Calculated properties

## BeRb₄P₂ [R3̄m]
HSE results
calculated band gap: 1.57 eV

## AgCsTeS₃(001) surface [P2₁/c], 12.2 Å thick layer
GGA-PBEsol results
ionization potential: 4.47 eV